Calculated properties

crystal	space group	method	enthalpy of formation [eV per atom]
orthorhombic VZrSiGe	No. 25	DFT (PBEsol)	-0.46